Calculated properties

[a mean-field microkinetic model on r²SCAN+rVV10//rev-vdW-DF2 (worse than guessing on published processes)] three-reactant thermal ALD of ruthenium on the Ru(0001) facet, with a Ru(CO)5 dose, then an O2 dose, then a NH3 dose, doses: 10 Pa for 2 s then 100 Pa for 10 s then 100 Pa for 10 s, with 5 s purges (remark: this model missed its lab check; the model has no sink for the precursor's carbon, so any that stays limits growth; unlimited, CVD-like growth from an endless supply of gas, with solid C favoured): net Ru growth per cycle (300 °C) = 22000 atoms/nm²